Computed values

Compound & Space group & System & Functional & Remark & Binding energy to the dislocation in charge state +3 (positive = attractive) [eV] & Binding energy to the dislocation in charge state +2 (positive = attractive) [eV] & Binding energy to the dislocation in charge state +1 (positive = attractive) [eV] & Binding energy to the dislocation in charge state 0 (positive = attractive) [eV] & Binding energy to the dislocation in charge state -1 (positive = attractive) [eV] \\
\hline
SiC (silicon carbide) & P6$_{3}$mc, #186 & Cl on C's site at the Si core of the basal 30° Shockley partial, 4H polytype, Burgers vector 1/3⟨1-100⟩, line along ⟨11-20⟩, glide plane (0001), core structure: glide set, with its core atoms paired along the line, one defect per 12.3 Å of line & HSE06 on r²SCAN geometries & the same calculation in r2SCAN missed its lab check in Si & 0.96 & 1.03 & 1.50 & 1.47 & 1.47 \\